| Compound | Symmetry | Theory | Remark | Mixing energy relative to MgCdF4 and MgPbF4 in the P4/mmm structure [meV per atom] |
|---|---|---|---|---|
| CdF8Mg2Pb | I4/mmm | LDA | doubtful: the cell and its end members may not have kept one structure | 14.18 |